Simulation summary

- ordered Ge0.5Si2.5C (Pmm2): GFN1-xTB (tight binding) V/N 16 Å^3/atom
- RbVI6 (C2/m): PET-OMat-S (machine-learned potential) lowest q = 0 optical phonon frequency ν_opt (minus sign if imaginary) -26.64 cm^-1
- Hg4SSe2Te (R3m), on the lattice of Cd4SSe2Te: HSE06 theoretical band-gap energy 0.0 eV
- Y3Au2In (P4/mmm): SevenNet-0 (machine-learned potential) V/N 25 Å^3/atom